First-principles data

Task: estimate the r2SCAN-D4//rev-vdW-DF2 result for solid Sr(C13H23)2(thf) (C13H23 has SMILES C=C(C=C([CH2-])C(C)(C)C)C(C)(C)C) (molecular crystal, space group P-1, 4 formula units per primitive cell) (remark: the same calculation in rev-vdW-DF2 missed its lab check on differences between like compounds).
Answer: sublimation energy excluding zero-point and thermal contributions 144.4 kJ/mol, sublimation enthalpy at 298 K from the static energy with a −2RT correction 139.5 kJ/mol and DFT-D4 dispersion term in the electronic sublimation energy 99.7 kJ/mol

Q: What does r2SCAN-D4//rev-vdW-DF2 give for solid Mg(C9H15BN)2 (C9H15BN has SMILES CC1=CB(N(C)C)C=C(C)[CH-]1) (molecular crystal, space group P21/c, 2 formula units per primitive cell) (remark: the same calculation in rev-vdW-DF2 missed its lab check on differences between like compounds)?
A: The sublimation energy excluding zero-point and thermal contributions is 115.8 kJ/mol, the latent heat of sublimation at 298 K is 110.9 kJ/mol and the DFT-D4 dispersion term in the electronic sublimation energy is 72.9 kJ/mol.

Q: What does PBE0-D4//rev-vdW-DF2 give for the crystal-to-vapor transition 1/2 Mo$_2$Cl$_{10}$ → MoCl$_5$ (molecular crystal, space group P21/c, 4 formula units per primitive cell) (remark: the same calculation in rev-vdW-DF2 missed its lab check on differences between like compounds; the crystal's electronic state is unsure)?
A: The sublimation energy excluding zero-point and thermal contributions is 84.7 kJ/mol and the latent heat of sublimation at 298 K is 80.0 kJ/mol.

Q: What does r2SCAN+rVV10//rev-vdW-DF2 give for the sublimation In2(hmds)4Cl2(s) → In2(hmds)4Cl2(g) (molecular crystal, space group P-1, 2 formula units per primitive cell) (remark: the same calculation in rev-vdW-DF2 missed its lab check on differences between like compounds)?
A: The sublimation energy excluding zero-point and thermal contributions is 181.0 kJ/mol and the sublimation enthalpy at 298 K from the static energy with a −2RT correction is 176.1 kJ/mol.